Q: What does hybrid DFT (HSE06) give for Ba4RhP (barium rhodium phosphide) [No. 12]?
A: The calculated energy gap is 0.0 eV.